{"formula": "W3Mo", "sg": "C2/m", "case": "R-3m order", "xc": "GGA-PBE", "remark": "doubtful: it includes the strain energy of another functional's geometry", "total energy with respect to the P2/m-ordered phase [meV atom⁻¹]": -0.209}